{"compound": "Bi2O2S", "space_group": "Pnnm, no. 58", "method": "DFT (r2SCAN)", "rigidity modulus [GPa]": 30, "elastic modulus [GPa]": 77}
{"compound": "Ba3Al3N5", "space_group": "P-1", "system": "(100) surface", "method": "DFT (r2SCAN)", "γ_surf [J/m^2]": 0.64}
{"compound": "B2 YAu", "space_group": "Pm-3m, no. 221", "method": "DFT (r2SCAN)", "theoretical density [g/cc]": 10.30, "cohesion energy [eV atom⁻¹]": 4.68, "DOS at EF [per eV per atom]": 0.51}
{"compound": "Na2TiTeO6", "space_group": "R3", "method": "DFT (r2SCAN)", "rigidity modulus [GPa]": 44, "elastic modulus [GPa]": 112}
{"compound": "Ca2ScGaO5", "space_group": "Ima2, no. 46", "system": "(411) facet", "method": "DFT (r2SCAN)", "remark": "may be polar", "γ_surf [J/m^2]": 1.45}
{"compound": "Ti2Mo2C3", "space_group": "R-3m, no. 166", "method": "DFT (r2SCAN)", "E_f [eV atom⁻¹]": -0.63}
{"compound": "MnAlSi", "space_group": "I4mm, no. 107", "method": "the study of doping limits (r2SCAN, against HSE06's band edges)", "n-type doping limit below the CBM [eV]": 0.693, "E_pin(p-type) − E_VBM [eV]": 0.71}
{"compound": "Mn2Ge3O8", "space_group": "C2/m, no. 12", "method": "r2SCAN+U+rVV10", "cell volume per atom [Å3/atom]": 10.6}
{"compound": "CuCdIn4", "space_group": "P4/mcc, no. 124", "method": "DFT (r2SCAN)", "bulk modulus B [GPa]": 54}
{"compound": "Ag2AlBS4", "space_group": "I-4, no. 82", "system": "(103) facet", "method": "DFT (r2SCAN)", "γ_surf [J/m^2]": 0.61}
{"compound": "ZrGe", "space_group": "Fm-3m, no. 225", "method": "DFT (r2SCAN)", "theoretical density [g/cc]": 6.65, "cohesion energy [eV atom⁻¹]": 5.63, "DOS at EF [per eV per atom]": 0.198}
{"compound": "CsCO2N5", "space_group": "C2/c, no. 15", "method": "DFT (r2SCAN)", "E_f [eV atom⁻¹]": -0.15}